When an In atom (bonded to 5 O; to 6 O without the defect; 2.58 Å from the defect) at an O vacancy holding one H (charge +1; as H on metal; the missing O was bonded to 2 In, 1 Ga and 1 Zn; nearest metals Ga at 1.7 Å, Zn at 2.0 Å, In at 2.6 Å, In at 2.9 Å and Ga at 3.2 Å) in amorphous InGaZnO4 of low density (5.53 g/cm³) is calculated with r2SCAN (remark: such values missed their lab check, which had only other elements; a learned potential made the glass), the ¹¹⁵In NMR quadrupolar coupling parameter C_Q is 172 MHz and the η_Q is 0.27.